First-principles data

compound; space group; case; functional; remark; result
Au2PdCuIn2; C2; -; MACE-MPA-0 (machine-learned potential); without LO-TO splitting; highest-frequency Γ mode without LO–TO splitting 205 1/cm
Cs2K2ZnAs2; R-3m; -; SOGGA; -; volume per atom 39.2 Å3/atom
Mo2CSi; Imm2; -; r2SCAN+rVV10+SOC; -; formation energy 0.06 eV/atom
ZrP; Fm-3m; -; PBEsol; -; "density of states N(E) averaged over approximately E_F ± 0.2 eV 0.457 states/eV per atom; mean carrier speed at the Fermi energy 7.848 10⁵ m/s; isotropically averaged Drude plasma energy 6.578 eV; orientation-averaged ρλ product 9.515 10⁻¹⁶ Ω m²"
Ce2PdZnO6; R-3; -; PBEsol; -; total magnetic moment per atom 0.20 μB/atom
CdMgSTe; Pmm2; -0.75% biaxial strain in the (100) plane; PET-OMAD-S+D3(BJ) (machine-learned potential); -; "E_strain 0.717 meV/atom; avg. in-plane stress (+ = tension) -0.549 GPa"
La2Zn2AsP; C2/m; -; r2SCAN+SOC; -; density of states N(E) averaged over approximately E_F ± 0.4 eV 0.365 states/eV per atom
γ-Ba4Ta2O9; P6_3/m; -; r2SCAN; -; formation energy -3.23 eV/atom
LaRhTe; F-43m; lattice fixed to that of ScRhTe; HSE06; -; computed energy gap 1.28 eV
TiMo3S6Te2; P3m1; lattice fixed to that of ZrMo3S6Te2; rev-vdW-DF2; -; "density of states N(E) averaged over approximately E_F ± 0.4 eV 0.265 states/eV per atom; spin polarization near E_F 8.22 %; maximum spin magnetic moment on a single atom 0.138 μ_B"
WNi2Al3; P4/mmm; -; PBEsol; -; "second-order elastic constant C33 232.7 GPa; second-order elastic constant C44 121.8 GPa; isotropically averaged Drude plasma energy 4.553 eV; free-carrier plasma energy in the ab plane 4.614 eV; ħω_p,c 4.428 eV; orientation-averaged ρλ product 14.12 10⁻¹⁶ Ω m²"
Cu4Zn2Si2Se5S3; P1; [001], [100] shear strain component = +4.5%; CHGNet 0.3.0 (machine-learned potential); -; "E_strain 1.120 meV/atom; shearing stress 0.363 GPa"
MnNi3Ga2; P-3m1; -1.5% biaxial strain in the (0001) plane; SevenNet-0 (machine-learned potential); -; volume per atom 12.0 Å3/atom
InBiTe2; R-3m; -; PBEsol; -; "second-order elastic constant C44 41.54 GPa; ν_H 0.243; speed of sound (longitudinal, polycrystalline) 3.047 km/s; isotropic aggregate V_S 1.776 km/s; Debye temperature derived from elastic moduli 184.4 K"
ordered Rb0.5K0.5H; R3m; -; AM05; doubtful: it includes the strain energy of another functional's geometry; formation energy -0.12 eV/atom
Ru5CoAl6; P4/mmm; -; r2SCAN; -; volume per atom 13.0 Å3/atom